Within HISS+SOC, YPt2B2 in Fddd is found to have a near-Fermi-level density of states (DOS, window half-width ≈ 0.2 eV) of 0.308 states/eV per atom.

Within MACE-MPA-0+D3(BJ) (machine-learned potential), ScSeCl in Pmmn is found to have a ΔEf of -2.00 eV per atom.

Ba2In7Sn in P-4m2 (-1.5% strain along the [110] axis, no transverse cell relaxation) was studied in BLYP, where its calculated band gap equals 0.00 eV.

Hg2Zn5S5Se2 in R3m was studied in DFT (PBEsol), where its ΔEf equals -0.57 eV per atom.